[r2SCAN-D4//PBE0-D3(BJ)] gas-phase reaction HfCl4 + HF → HfFCl3 + HCl: ΔH(298 K) of reaction = -25.3 kJ mol⁻¹
[ωB97M-V//PBE0-D3(BJ)] gas-phase reaction SiH4 → SiH2 + H2: ΔH(298 K) of reaction = 235.3 kJ mol⁻¹, reaction Gibbs energy, Δ_rG, at T = 298 K and p = 1 bar = 196 kJ mol⁻¹, reaction Gibbs energy, Δ_rG, at T = 500 K and p = 1 bar = 168 kJ mol⁻¹, reaction Gibbs energy, Δ_rG, at T = 700 K and p = 1 bar = 139 kJ mol⁻¹
[PW6B95-D3(BJ)//ωB97X-D3(BJ)] gas-phase abstraction reaction of IrF6 with CH3 to give IrF5 and CH3F (remark: the same calculation in ωB97M-V missed its lab check on transition metals' reaction enthalpies; a ground state's spin is unsure; strong spin-orbit coupling is left out): molar reaction enthalpy Δ_rH at T = 298 K = -147.5 kJ mol⁻¹
[ωB97M-V//PBE0-D3(BJ)] gas-phase reaction NbH5 + H2O → NbH4(OH) + H2 (remark: not checked against measurements): ΔH(298 K) of reaction = -188.8 kJ mol⁻¹, reaction Gibbs energy, Δ_rG, at T = 298 K and p = 1 bar = -178 kJ mol⁻¹, reaction Gibbs energy, Δ_rG, at T = 500 K and p = 1 bar = -172 kJ mol⁻¹, reaction Gibbs energy, Δ_rG, at T = 700 K and p = 1 bar = -167 kJ mol⁻¹
[ωB97M-V//PBE0-D3(BJ)] the gas-phase reaction Co(dmap)2 + H2O → Co(OH)(dmap) + Hdmap, dmap: 1-dimethylamino-2-propoxo (remark: not checked against measurements): ΔH(298 K) of reaction = 89.9 kJ mol⁻¹, reaction Gibbs energy, Δ_rG, at T = 298 K and p = 1 bar = 62 kJ mol⁻¹, reaction Gibbs energy, Δ_rG, at T = 500 K and p = 1 bar = 44 kJ mol⁻¹, reaction Gibbs energy, Δ_rG, at T = 700 K and p = 1 bar = 25 kJ mol⁻¹
[ωB97M-V//PBE0-D3(BJ)] gas-phase reaction Al(CH3CH(CH2)CH3)2(MeCp) → AlH(CH3CH(CH2)CH3)(MeCp) + CH3C(CH2)CH3 (remark: this method missed its lab check): enthalpy change for the reaction at 298 K = 102.7 kJ mol⁻¹
[CCSD(T)//PBE0-D3(BJ)] gas-phase reaction Ga(NMe2)3 + HF → GaF(NMe2)2 + HNMe2 (remark: not checked against measurements): ΔH(298 K) of reaction = -54.7 kJ mol⁻¹
[r2SCAN-D4//PBE0-D3(BJ)] gas-phase reaction C2H6 → C2H4 + H2 (remark: not checked against measurements): enthalpy change for the reaction at 298 K = 146.1 kJ mol⁻¹
[r2SCAN-D4//PBE0-D3(BJ)] gas-phase reaction Ti(OMe)3(OiPr) → Ti(OH)(OMe)3 + propene (remark: not checked against measurements): ΔH(298 K) of reaction = 75.7 kJ mol⁻¹
[PW6B95-D3(BJ)//ωB97X-D3(BJ)] the gas-phase protolysis Cu(Me-amd) + HCOOH → Cu(HCOO) + HMe-amd, HMe-amd: N,N'-dimethylacetamidine, Me-amd: N,N'-dimethylacetamidinate (remark: the same calculation in ωB97M-V missed its lab check on transition metals' reaction enthalpies): molar reaction enthalpy Δ_rH at T = 298 K = -33.6 kJ mol⁻¹
[CCSD(T)//ωB97X-D3(BJ)] gas-phase silylation reaction WO2Cl2 + Si2H6 → WO2(SiH3)Cl + SiH3Cl (remark: not checked against measurements): molar reaction enthalpy Δ_rH at T = 298 K = 25.2 kJ mol⁻¹
[r2SCAN-D4//PBE0-D3(BJ)] gas-phase reaction Ir(iPr-amd)(chd) + NH3 → Ir(NH2)(chd) + HiPr-amd, chd: 1,3-cyclohexadiene, iPr-amd: N,N'-diisopropylacetamidinato (remark: not checked against measurements): ΔH(298 K) of reaction = 89.3 kJ mol⁻¹
[CCSD(T)//PBE0-D3(BJ)] gas-phase reaction Ti(NMe2)3(StBu) → Ti(NMe2)3(SH) + Me2C=CH2 (remark: not checked against measurements): ΔH(298 K) of reaction = 67.1 kJ mol⁻¹
[ωB97M-V//PBE0-D3(BJ)] the gas-phase reaction AlMe2(OiPr) + HF → AlMe2F + iPrOH (remark: not checked against measurements): ΔH(298 K) of reaction = -50.9 kJ mol⁻¹, reaction Gibbs energy, Δ_rG, at T = 298 K and p = 1 bar = -62 kJ mol⁻¹, reaction Gibbs energy, Δ_rG, at T = 500 K and p = 1 bar = -71 kJ mol⁻¹, reaction Gibbs energy, Δ_rG, at T = 700 K and p = 1 bar = -80 kJ mol⁻¹
[ωB97M-V//ωB97X-D3(BJ)] gas-phase reaction HfCpCl3 + SiH(OSiH3)3 → HfHCl3 + Si(OSiH3)3(cyclo[CHCHCHCHCH]), second reactant: a molecular model of a hydride; surface modeled: silica (remark: not checked against measurements): molar reaction enthalpy Δ_rH at T = 298 K = 178.7 kJ mol⁻¹, reaction Gibbs free energy (T = 100 °C, p = 1 bar) = 179.3 kJ mol⁻¹, reaction Gibbs free energy (T = 200 °C, p = 1 bar) = 179.2 kJ mol⁻¹, reaction Gibbs free energy (T = 300 °C, p = 1 bar) = 179.1 kJ mol⁻¹, reaction Gibbs free energy (T = 400 °C, p = 1 bar) = 178.8 kJ mol⁻¹
[ωB97M(2)//PBE0-D3(BJ)] gas-phase reaction CH3CH(CH3)CH3 → CH3C(CH3)CH3 + H (remark: not checked against measurements): enthalpy change for the reaction at 298 K = 406.5 kJ mol⁻¹
[optB88-vdW//PBE0-D3(BJ)] gas-phase reaction BHI2 → BI + HI (remark: not checked against measurements): enthalpy change for the reaction at 298 K = 335.3 kJ mol⁻¹
[PBE0-D3(BJ)] gas-phase reaction Cu(dmap)2 → Cu(CH3N(CH2)CH2CH(CH3)O) + Hdmap, Hdmap: 1-dimethylamino-2-propanol, dmap: 1-dimethylamino-2-propoxide (remark: not checked against measurements): enthalpy change for the reaction at 298 K = 222.7 kJ mol⁻¹, ΔS_rxn (298 K, 1 bar) = 217 J/(mol K)
[CCSD(T)//PBE0-D3(BJ)] gas-phase reaction Al(Me-amd)Cl2 → Al(CH3)Cl2 + CH3NCNCH3, Me-amd: N,N'-dimethylacetamidinate (remark: not checked against measurements): enthalpy change for the reaction at 298 K = 284.8 kJ mol⁻¹
[r2SCAN-D4//PBE0-D3(BJ)] gas-phase reaction MoH2Cp2 → MoH2Cp + Cp (remark: not checked against measurements; a ground state's spin is unsure): enthalpy change for the reaction at 298 K = 470.9 kJ mol⁻¹
[CCSD(T)//PBE0-D3(BJ)] gas-phase reaction MoOBr → MoBr + O (remark: not checked against measurements): enthalpy change for the reaction at 298 K = 606.7 kJ mol⁻¹
[PBE0-D3(BJ)//ωB97X-D3(BJ)] metathesis reaction MoO2I2 + SiH2Cl2 → MoO2ClI + SiH2ClI in the gas phase (remark: not checked against measurements): molar reaction enthalpy Δ_rH at T = 298 K = 16.4 kJ mol⁻¹
[CCSD(T)//PBE0-D3(BJ)] gas-phase reaction MoEt6 + NH3 → MoEt5(NH2) + C2H6 (remark: not checked against measurements): ΔH(298 K) of reaction = -99.2 kJ mol⁻¹
[CCSD(T)//PBE0-D3(BJ)] the gas-phase reaction MoO3 → MoO2 + O (remark: not checked against measurements; a large T1 diagnostic): enthalpy change for the reaction at 298 K = 571.8 kJ mol⁻¹
[r2SCAN-D4//PBE0-D3(BJ)] the gas-phase reaction Al(NEtMe)3 → Al(NHMe)(NEtMe)2 + C2H4 (remark: not checked against measurements): ΔH(298 K) of reaction = 81.2 kJ mol⁻¹
[PBE0-D3(BJ)//ωB97X-D3(BJ)] the gas-phase reaction WF6 + Si(OH)(NH2)3 → W(OSi(NH2)3)F5 + HF, second reactant: a molecular model of a silanol on nitride; surface modeled: silicon nitride (remark: not checked against measurements): molar reaction enthalpy Δ_rH at T = 298 K = -34.0 kJ mol⁻¹
[ωB97M-V//PBE0-D3(BJ)] gas-phase reaction In(NEt2) → InH + EtN=CHMe (remark: not checked against measurements): ΔH(298 K) of reaction = 125.1 kJ mol⁻¹, reaction Gibbs energy, Δ_rG, at T = 298 K and p = 1 bar = 77 kJ mol⁻¹, reaction Gibbs energy, Δ_rG, at T = 500 K and p = 1 bar = 43 kJ mol⁻¹, reaction Gibbs energy, Δ_rG, at T = 700 K and p = 1 bar = 10 kJ mol⁻¹
[r2SCAN-D4//PBE0-D3(BJ)] the gas-phase reaction Ru(CH2CHCH2)2(cod) → Ru(CH2CHCH2)(cod) + CH2CHCH2, cod: 1,5-cyclooctadiene (remark: not checked against measurements): enthalpy change for the reaction at 298 K = 221.2 kJ mol⁻¹
[PBE0-D3(BJ)//ωB97X-D3(BJ)] gas-phase reaction Hf(N(CH3)2)4 + Si(NH2)4 → Hf(NHSi(NH2)3)(N(CH3)2)3 + HN(CH3)2, second reactant: a molecular model of an amino group; surface modeled: silicon nitride (remark: not checked against measurements; the new group bends back onto the metal, which a surface may not allow): molar reaction enthalpy Δ_rH at T = 298 K = -42.9 kJ mol⁻¹
[optB88-vdW//PBE0-D3(BJ)] gas-phase reaction SiF2(CH3)2 → SiF2CH2 + CH4 (remark: not checked against measurements): enthalpy change for the reaction at 298 K = 266.8 kJ mol⁻¹
[rev-vdW-DF2//PBE0-D3(BJ)] gas-phase reaction Al(CH2CHCH2)(CH3)2 → Al(CH2CHCH2)(CH3) + CH3 (remark: not checked against measurements): enthalpy change for the reaction at 298 K = 311.9 kJ mol⁻¹
[optB88-vdW//PBE0-D3(BJ)] gas-phase reaction Rh(C2H4)2(acac) → Rh(C2H4)2 + acac, acac: acetylacetonate (remark: not checked against measurements): enthalpy change for the reaction at 298 K = 374.1 kJ mol⁻¹